DFT results

silicon carbide (space group #156), point defect Va_{Si}⁰ (site 1 of 3), 24-atom cell, C-rich | PBE | formation energy E_f 4.15 eV
AsBa₂Br₂Cs (space group #38) | PBE | lattice parameter a 13.11 angstrom | cell parameter along the b axis 4.720 angstrom | cell length c 8.171 angstrom | mass per unit volume 4.218 g/cm³ | average distance from each atom to its closest neighbor 3.441 angstrom | mean separation ⟨d⟩ between cesium and its 6 closest neighbors 3.624 angstrom
Al₄Li₅ (space group #164) | SevenNet-0 (machine-learned potential) (remark: without LO-TO splitting) | highest optical phonon frequency at Γ 321 1/cm
Si (space group C2/m), (001) surface, 4.7 Å film, hydrogen-capped | PBE | calculated minimum vertical band gap 2.033 eV [lab value: bulk Si (phase not stated): smallest direct gap = 3.4 eV (4 K)]
C₃NbTa₅ (space group #8) | PBE | volume 14.0 Å^3/atom
H₂Mg₄O₅ (space group #164), free-standing 2D crystal, 2 layers | HSE06@PBE | calculated energy gap 4.17 eV
Hf₂SSe₂Te₃Zr (space group #8) | rev-vdW-DF2 | volume 27.3 Å^3/atom
HfN₃Zr₂ (space group #164), point defect C_{N} (next to 6 Zr), 16.7% C | PBEsol | lattice parameter a 3.222 angstrom | cell length c 7.888 angstrom | mean distance between the dopant and its 6 nearest neighbours 2.275 angstrom | change in average atomic volume 1.469 %